| crystal | symmetry | theory | result |
|---|---|---|---|
| ZnPd5La2 | I4mm | r²SCAN | NN Pd–Zn separation 2.49 Å; NN La–Pd separation 3.00 Å |
| C10H11Cl4GaN2 | Cmc2_1 | r²SCAN+rVV10 | NN H–C separation 1.08 Å; NN N–H separation 1.09 Å; NN N–C separation 1.34 Å; NN Ga–Cl separation 2.18 Å |
| Ta2CaF11 | Ibam | r²SCAN | NN Ta–F separation 1.95 Å; NN Ca–F separation 2.33 Å |
| TiBiAcO6 | P-31c | r²SCAN | NN Ti–O separation 1.97 Å; NN Bi–O separation 2.10 Å; NN Ac–O separation 2.55 Å |
| Pd5La2P2 | P4/mmm | r²SCAN | nearest-neighbour spacing d(P–P) 2.38 Å; NN Pd–P separation 2.44 Å; NN La–Pd separation 3.00 Å |
| Ni5GeO10B2 | Pmc2_1 | r²SCAN+U | NN B–O separation 1.35 Å; NN Ni–O separation 1.87 Å; NN Ge–O separation 1.91 Å |
| Zn2CuPt3 | P4/mmm | r²SCAN | NN Pt–Cu separation 2.63 Å; NN Pt–Zn separation 2.64 Å |
| C12H21ClN2O | P-1 | r²SCAN+rVV10 | NN H–O separation 0.98 Å; NN H–N separation 1.04 Å; NN C–H separation 1.08 Å; nearest-neighbour spacing d(C–C) 1.39 Å; NN C–N separation 1.43 Å; NN H–Cl separation 2.04 Å |
| Mn3Ta2Ge | P6_3/mmc | r²SCAN | nearest-neighbour spacing d(Mn–Mn) 2.39 Å; NN Mn–Ge separation 2.46 Å; NN Ta–Mn separation 2.85 Å |
| AgSiF5 | C2/c | r²SCAN | NN Si–F separation 1.65 Å; NN Ag–F separation 2.38 Å |
| Cs3Sb | P6_3/mmc | r²SCAN+rVV10 | NN Cs–Sb separation 3.78 Å; nearest-neighbour spacing d(Cs–Cs) 3.84 Å |
| RuBaO4Br | C2/m | r²SCAN | NN Ru–O separation 1.71 Å; NN Ba–O separation 2.70 Å; NN Ba–Br separation 3.18 Å |
| Li4NiCo3(PO4)4 | Pm | r²SCAN+U | NN P–O separation 1.52 Å; NN Co–O separation 2.05 Å; NN Ni–O separation 2.05 Å; NN Li–O separation 2.07 Å |
| CsNpI6 | R-3m | r²SCAN+U | NN Np–I separation 2.99 Å; NN Cs–I separation 4.05 Å |
| Ti2Cu2La2Ra2O11 | P4/mmm | r²SCAN+U | NN Ti–O separation 1.85 Å; NN Cu–O separation 1.99 Å; NN La–O separation 2.52 Å; NN Ra–O separation 2.83 Å |
| Fr2KSbI6 | Fm-3m | r²SCAN+rVV10 | NN Sb–I separation 2.99 Å; NN K–I separation 3.27 Å; NN Fr–I separation 4.43 Å |
| NbV2Mo6 | P-1 | r²SCAN | nearest-neighbour spacing d(V–V) 2.62 Å; NN V–Mo separation 2.64 Å; nearest-neighbour spacing d(Mo–Mo) 2.69 Å; NN Nb–Mo separation 2.71 Å |
| AlSc6Te2 | P-62m | r²SCAN | NN Sc–Al separation 2.76 Å; NN Sc–Te separation 2.96 Å |
| NpOBr4 | I4/m | r²SCAN+rVV10 | NN Np–O separation 2.03 Å; NN Np–Br separation 2.62 Å |
| MnNi4Li5O10 | P-1 | r²SCAN+U | NN Ni–O separation 1.87 Å; NN Mn–O separation 1.90 Å; NN Li–O separation 1.98 Å |
| In3PdIr2Mg3 | P-62m | r²SCAN | NN Ir–In separation 2.74 Å; NN Pd–In separation 2.74 Å; NN Mg–Ir separation 2.86 Å |
| Ga2LiRbBr8 | R-3 | r²SCAN+rVV10 | NN Ga–Br separation 2.33 Å; NN Li–Br separation 2.75 Å; NN Rb–Br separation 3.78 Å |
| Mn2CuO6 | P-31m | r²SCAN+U+rVV10 | NN Mn–O separation 1.90 Å; NN Cu–O separation 1.97 Å |
| La2Sc3Rh2 | C2/m | r²SCAN | NN Sc–Rh separation 2.64 Å; NN La–Rh separation 2.97 Å |
| Bi3Zn2Ba2 | Cmcm | r²SCAN+rVV10 | nearest-neighbour spacing d(Zn–Zn) 2.64 Å; NN Zn–Bi separation 2.77 Å; NN Ba–Zn separation 3.46 Å; NN Ba–Bi separation 3.55 Å |
| RhFeAs | P2_1/m | r²SCAN | NN Rh–As separation 2.39 Å; nearest-neighbour spacing d(Fe–Fe) 2.40 Å |
| Ba2Ru2As2N | C2/m | r²SCAN | NN Ru–N separation 1.88 Å; NN Ru–As separation 2.43 Å; NN Ba–N separation 2.94 Å |
| SnAg2Ca2 | P4/mbm | r²SCAN | nearest-neighbour spacing d(Ag–Ag) 2.71 Å; NN Ca–Ag separation 2.99 Å; NN Ag–Sn separation 3.09 Å |
| Bi2In6Rh | P-62m | r²SCAN+rVV10 | NN Rh–In separation 2.80 Å; NN In–Bi separation 3.12 Å |
| LiTi3NbP6O24 | R3 | r²SCAN | NN P–O separation 1.51 Å; NN Ti–O separation 1.88 Å; NN Nb–O separation 1.95 Å; NN Li–O separation 2.07 Å |
| C28H22CuN8O6 | P-1 | r²SCAN+rVV10 | NN O–H separation 0.98 Å; NN N–H separation 1.03 Å; NN C–H separation 1.08 Å; NN C–O separation 1.25 Å; NN C–N separation 1.33 Å; nearest-neighbour spacing d(C–C) 1.38 Å |
| AgPdCaGe2 | I-4m2 | r²SCAN | nearest-neighbour spacing d(Ge–Ge) 2.44 Å; NN Ag–Ge separation 2.57 Å; NN Pd–Ge separation 2.57 Å; NN Ca–Ge separation 3.30 Å |